Computed values

Crystal & Space group & System & Theory & Remark & Result \\
\hline
the reaction CH3C(C)O* → CH3CC* + O* on Si-terminated MnP-type RhSi(011) (axes b < a < c) & - & - & harmonic transition-state theory on RPBE//rev-vdW-DF2 & - & log10 of the forward rate constant in s⁻¹ at 200 °C -1.2; log10 of the forward rate constant in s⁻¹ at 300 °C 1.5; log10 of the forward rate constant in s⁻¹ at 400 °C 3.3; log10 of the backward rate constant in site⁻¹ s⁻¹ at 300 °C and unit coverages 7.6 \\
ditantalum carbide & P-3m1, trigonal & point defect Co(Ta), rich limits set by the pure elements or spontaneous vacancies, ignoring other compounds & r2SCAN & not checked against measurements & solution energy of Co under Ta-rich conditions, relative to bulk Co 2.89 eV; solution energy of Co under C-rich conditions, relative to bulk Co 1.79 eV \\
bare Pt(111) versus amorphous SiO2 with 4.1 OH per nm² & - & initial uptake of MoCl5 after the inhibitor 3-hexyne (100 Pa; a layer with a one-molecule gap in each cell wherever it stays), precursor at 10 Pa & transition-state theory on rev-vdW-DF2//r2SCAN+rVV10 (no better than guessing on published processes) & this method missed its lab check on sticking probabilities; first steps on ideal surfaces, not a film's selectivity; one patch of a glass that a learned potential made; the limits are for a further step that takes 1 s or no time; the slab has a lower form; this approach missed its lab check on selectivity; uptake on Pt(111) is rough; uptake on SiO2 may be too low & lower bound on log10(r_uptake on Pt(111) / r_uptake on SiO₂) at 250 °C -5.4; lower bound on log10(r_uptake on Pt(111) / r_uptake on SiO₂) at 400 °C -7.1; lower bound on log10(r_uptake on Pt(111) / r_uptake on SiO₂) at 550 °C -8.2; log10(uptake rate on Pt(111) / uptake rate on SiO₂) at 250 °C, upper limit 2.0; log10(uptake rate on Pt(111) / uptake rate on SiO₂) at 400 °C, upper limit 2.4; log10(uptake rate on Pt(111) / uptake rate on SiO₂) at 550 °C, upper limit 2.1 \\
the gas-phase dissociative electron attachment e⁻ + WOBr4 → WBr4⁻ + O & - & - & r2SCAN-D4//ωB97X-D3(BJ) & not checked against measurements & minimum energy thermochemically required for the reaction at 0 K 4.07 eV \\
SiH₂SiH₂ adsorbate on a Mo/Si-terminated (110) slab of tetragonal MoSi₂ & - & - & rev-vdW-DF2 & - & Bader charge on the adsorbate (net) -0.34 e; ΔWF on adsorption, 1.25 nm² per adsorbate -0.05 eV; highest harmonic vibrational frequency of the adsorbate 2092 cm⁻¹ \\
bare Mo(110) slab & - & N atom (bonded to 2 C and Zr, and to Mo of the surface; one of 3 alike) of intact adsorbed Zr(NMe2)4, coverage 0.89 per nm² & r2SCAN+rVV10 & - & shortest N–C bond length 1.46 Å; N-C bond length (max) 1.47 Å; r(N-Zr) 2.18 Å; nitrogen–molybdenum bond distance to the surface 2.31 Å; height above the topmost non-hydrogen atom of the adsorbate-free surface 2.4 Å \\
Si-Si bond oxidation by H₂O₂ in water (silicon cluster model Si(OH)₂F-SiH₃) & - & 3 further explicit waters, etchant at 1 mol/L, multistep oxidation & ωB97M-V/C-PCM//B3LYP-D4 & this method missed its lab check & Gibbs free energy barrier at 25 °C (largest rise from the reactants or any preceding minimum) 87.7 kJ mol⁻¹; log10 k (Eyring, per bond, k in s⁻¹, 25 °C, 1 M etchant) -2.6 \\
bare amorphous InGaZnO4 & - & surface O atom (bonded to H, Ga and In; level with the adsorbate-free surface's top heavy atom) beside reacted HCOOH (split into CHO2 (on In and Zn) and H (on O)), coverage 0.86 per nm² & r2SCAN+rVV10 & one small patch, and a learned potential made the glass; other products may be lower & r(O-H) 0.96 Å; r(O-Ga) 1.87 Å; r(O-In) 2.14 Å \\
elemental silicon & - & point defect Mg(Si), charge -2, no free-carrier scattering & HSE06 (partly with r2SCAN force constants) + T-matrix and Boltzmann transport & the same calculation in r2SCAN missed its lab check on dopants that give free carriers & lattice thermal conductivity (LTC) with 1 × 10^17 defects/cm^3 at T = 300 K 173 W/mK; κL at 300 K with 1 × 10¹⁸ defects/cm³ 170 W/mK; phononic thermal conductivity at 300 K with 1 × 10¹⁹ defects per cubic centimetre 149 W/mK; lattice heat conductivity for 1 × 10²⁰ defects per cubic centimetre at 300 K 93.7 W/mK; phonon thermal conductivity at 300 K and a defect density of 1 × 10²¹ cm⁻³ 37.5 W/mK \\
Ta(NH₂)(HF)F on N-terminated ε-TaN(10-11) & - & - & rev-vdW-DF2 & - & minimum adsorbate–surface Ta–N distance 1.99 Å; shortest bond from adsorbate Ta to surface Ta 2.79 Å; minimum adsorbate–surface N–Ta distance 2.17 Å; longest Ta-F bond length in the adsorbate 2.38 Å; F-H bond length of the adsorbed species 1.04 Å; Ta-N bond length of the adsorbed species 2.17 Å \\
gallium monophosphide & F-43m, cubic & in tension along [111], other stresses relaxed & r2SCAN & - & stored elastic energy at 1% elongation 1.1 meV per atom; stored elastic energy at 2.5% elongation 6.6 meV per atom; stored elastic energy at 5% elongation 25.6 meV per atom; stored elastic energy at 7.5% elongation 55.6 meV per atom; stored elastic energy at 10% elongation 94.4 meV per atom; stored elastic energy at 12.5% elongation 140.0 meV per atom \\
amorphous In-Ga-Zn oxide (In:Ga:Zn = 2:1:2) & - & Zn atom (bonded to 4 O at 1.95 to 2.07 Å), defect-free, quenched sample 3 & r2SCAN with semicore states & such values missed their lab check; a learned potential made the glass & QCC C_Q for Zn-67 27.7 MHz \\